Crystal & Space group & Method & Result \\
\hline
LaBiOSe$_2$ & P4/nmm & HSE06 & calculated minimum direct energy gap 1.02 eV; calculated band gap in the presence of spin-orbit coupling 0.43 eV \\
PdRe$_2$O$_8$ & C2/c & HSE06 & calculated minimum direct energy gap 3.10 eV \\